Computed values

Compound, Symmetry, Case, Functional, Remark, Enthalpy of formation [eV per atom]
Mn7NaO7F, "P3m1, no. 156", -, DFT (PBEsol), not the ground state; doubtful: it includes the strain energy of another functional's geometry, -1.33
ordered Zr0.5Ti0.5N, "P4/mmm, no. 123", -, PET-OMat-S (machine-learned potential), -, -1.73
Hf2CH, R-3m, -, DFT (PBEsol), -, -0.73
PbSiGe2, "P2, no. 3", -, PET-OMat-S (machine-learned potential), -, 0.36
SrAuBi, P63/mmc, -, PBE+D3(BJ), doubtful: it includes the strain energy of another functional's geometry, -0.71
Al4In4NP7, "Cm, no. 8", -, PBE+D3(BJ), -, -0.35
Sn3Cu12Sb, "Pmm2, no. 25", -, DFT (PBE), -, 0.02
InSc2YN4, "I4/mmm, no. 139", -, SevenNet-l3i5 (machine-learned potential), -, -1.28
Ta2B, I4/mcm, -, DFT (PBE), doubtful: it includes the strain energy of another functional's geometry, -0.52
NiPdSi4, "R-3m, no. 166", -, WC, -, -0.30
InZnScO4, "R3m, no. 160", -, MACE-MPA-0 (machine-learned potential), -, -2.26
Li2InSb, P4/mmm, -, revPBE, doubtful: it includes the strain energy of another functional's geometry, -0.32
Ti2InS4I, "P4/mmm, no. 123", -, DFT (PBEsol), -, -0.78
TiZrHfN3, "Imm2, no. 44", -, DFT (PBEsol), -, -1.93
Ru4Pt2NiAl7, P4mm, -, MACE-MPA-0 (machine-learned potential), -, -0.79
cadmium metavanadate, "C2/m, no. 12", -, SCAN, doubtful: it includes the strain energy of another functional's geometry, -2.30
GeSnO4, Cmmm, -, DFT (PBEsol), doubtful: it includes the strain energy of another functional's geometry, -1.71
GaInSSe, "P-6m2, no. 187", -, PBE+D3(BJ), -, -0.56
NbFeSb, F-43m, -, r2SCAN meta-GGA, -, -0.25
PbMgCl2Br2, "Cm, no. 8", -, PET-OMat-S+D3(BJ) (machine-learned potential), -, -1.59
NbAgN2, "R-3m, no. 166", -, PET-OMat-S (machine-learned potential), -, -0.15
Cs3B2V3O12, "P-62m, no. 189", -, PBE+U, -, -2.28
InI, -, sheet, r2SCAN meta-GGA, doubtful: it includes the strain energy of another functional's geometry, -0.58
GeSb2S4, "R3m, no. 160", -, rVV10, -, -0.35